DFT results

BaHgSn (space group P6_3/mmc) | SG4 | ΔE_f: -0.65 eV/atom
AgAl3As2Se2 (space group P-4m2) | r2SCAN | ΔE_f: -0.67 eV/atom
Cd2SnSe3S (space group Cm) | r2SCAN | ΔE_f: -0.61 eV/atom
NaCaHfNbO6 (space group F-43m) | LDA (remark: doubtful: it includes the strain energy of another functional's geometry) | ΔE_f: -3.21 eV/atom
MoPdNi2Ge2 (space group P4mm) | MACE-MPA-0 (machine-learned potential) | ΔE_f: -0.26 eV/atom
Ba2Zn7Sn (space group P-4m2) | HSE06 (remark: doubtful: it includes the strain energy of another functional's geometry) | ΔE_f: -0.23 eV/atom
Zn3SbI3 (space group Pm) | LDA (remark: doubtful: it includes the strain energy of another functional's geometry) | ΔE_f: -0.52 eV/atom
MoPt5 (space group P-62m) | r2SCAN-L | ΔE_f: -0.16 eV/atom
BaTaSbO6 (space group P312) | WC (remark: doubtful: it includes the strain energy of another functional's geometry) | ΔE_f: -2.44 eV/atom
Ta2Mn3Co (space group R-3m) | SCAN (remark: doubtful: it includes the strain energy of another functional's geometry) | ΔE_f: -0.05 eV/atom
InGa2Sb3 (space group Imm2) | PET-OMat-S (machine-learned potential) | ΔE_f: -0.12 eV/atom
CaTl2Bi2 (space group P6_3/mmc) | PBEsol | ΔE_f: -0.19 eV/atom